YGe2TaO8 in I-4m2, neutral vacancy on the Ge sublattice (VGe) (site 1 of 2), 36-atom cell; HSE (remark: doubtful); theoretical widest DOS gap near the Fermi level EF: 2.563 eV
4H(a)-tantalum diselenide, Ru substituting for Ta (RuTa) (site 1 of 3), 1 in 16; r²SCAN (remark: doubtful: it includes the strain energy of another functional's geometry); energy of substitution: 0.67 eV
ordered Rb0.2Na0.8I in C2/m, (110) face, 8.8 Å film; r²SCAN+rVV10; theoretical energy gap: 3.99 eV
Ag2Mo2O7 in P-1, Mn substituting for Ag (5-fold site), 1 in 8; DFT-LDA (remark: doubtful: the moment doesn't fit the electron count, so bands are partly filled on this k-mesh); net spin magnetisation per cell: 4.728 μB; highest spin moment of any atom: 4.575 μB
SrPd2Bi intermetallic in R-3m, Mg substituting for Bi (MgBi), 1 in 8; rev-vdW-DF2 (remark: doubtful); near-Fermi-level density of states (DOS, window half-width ≈ 0.4 eV): 0.463 states/eV per atom
TiNiCo2Al10 in I4/mmm; r²SCAN; near-Fermi-level density of states (DOS, window half-width ≈ 0.4 eV): 0.384 states/eV per atom
ordered Mg0.5Cd0.5Te in Cm; r²SCAN; volume per atom: 34.5 Å3/atom
Ga3Al2N2As3 in Cm; GGA-PBEsol; a-axis length: 19.05 Å; unit-cell parameter b: 3.641 Å; c-axis lattice parameter: 5.125 Å
HfSn2S2Se4 in C2/m, sheet, 2 layers; PET-OMat-S+D3(BJ) (machine-learned potential); cleaving energy: 0.36 J/m2
Al7P3As4 in R3m, neutral vacancy on the P sublattice (VP) (site 1 of 3), 56-atom cell; r²SCAN; average nearest-neighbor outward relaxation at the defect site: -0.153 Å; maximum atomic displacement in the host lattice: 0.484 Å
copper selenophosphate in Pmn21, Pd substituting for Cu (PdCu) (site 1 of 2), 1 in 12; GGA-PBEsol; energy of substitution: 0.42 eV
Sr4IrO6 (strontium iridium oxide) in R-3c; vdW-DF2; highest spin moment of any atom: 0.560 μB
Sr2ScSbO6 in C2/m, neutral Li interstitial (Li_i), 30-atom cell, from the pure elements; MACE-MPA-0+D3(BJ) (machine-learned potential); formation energy E_f: 0.74 eV
KNaTl2O2 in Cm, Zn substituting for Tl (site 1 of 2), 1 in 12; r²SCAN+rVV10; net spin magnetisation per cell: 1 μB; highest spin moment of any atom: 0.053 μB
Ir3Si7 (iridium silicide) in Im-3m, neutral vacancy on the Ir sublattice (VIr), 40-atom cell; HSE; theoretical occupied-unoccupied gap: 0.000 eV
Ti6MoCu in I4/mmm, neutral Mo vacancy, 32-atom cell, from the pure elements; vdW-DF-cx (remark: doubtful: it includes the strain energy of another functional's geometry); formation energy E_f: 1.61 eV
RuNiCu2 in R3m; SevenNet-0 (machine-learned potential); formation energy from the elements: 0.14 eV atom⁻¹
ordered Hf0.6Ti0.4N in I4/mmm; r²SCAN; near-Fermi-level density of states (DOS, window half-width ≈ 0.4 eV): 0.390 states/eV per atom
thortveitite-type scandium pyrogermanate, Ti substituting for Sc (TiSc), 1 in 6; Hartree-Fock; net spin magnetisation per cell: 1 μB; highest spin moment of any atom: 0.792 μB
Y2CoInGa intermetallic in Cm; GGA-PBEsol (remark: doubtful: the cell and its end members may not have kept one structure); ΔH_mix relative to Y2CoGa2 (C2/m) and Y2CoIn2 (C2/m): 26.08 meV per atom
Y2SbTe in P4/mmm, (110) face, 9.2 Å film; r²SCAN+SOC (remark: doubtful); electron work function: 3.15 eV
Fe2Pt2Ni5 intermetallic in C2/m; r²SCAN (remark: without LO-TO splitting); highest Γ-point phonon frequency: 289 1/cm
NaLiCuF6 (sodium lithium copper fluoride) in P312, (11-20) face, 7.5 Å film; GGA-PBEsol (remark: doubtful: this method may have relaxed the cell to another structure than the given one); electron work function: 8.48 eV
YInSnBr6 in P312; DSH; theoretical widest DOS gap near the Fermi level EF: 4.582 eV; theoretical occupied-unoccupied gap: 4.582 eV